First-principles data

[PBEsol] K2BaMoWO8 (R3m) (remark: doubtful: the cell and its end members may not have kept one structure): energy of mixing from K2BaMo2O8 and K2BaW2O8 in the R-3m structure = 0.108 meV/atom